[Boltzmann equation in r²SCAN] Cd5OS4 (I-4m2, #119): r2SCAN BTE coherent share of κ_lat at 300 K = 1.98 %, ratio of maximum to minimum directional lattice thermal conductivity at 300 K from the Boltzmann transport equation with the r2SCAN functional = 1.56, smallest eigenvalue of the κL tensor at 300 K (r2SCAN-BTE) = 4.38 W/m-K, mean relative phonon linewidth at 300 K (BTE, r2SCAN) = 1.28 %, average lattice thermal conductivity at 300 K from the Boltzmann transport equation with r2SCAN = 6.03 W/m-K, average lattice thermal conductivity at 300 K for a grain size of 50 nm (r2SCAN) = 2.8 W/m-K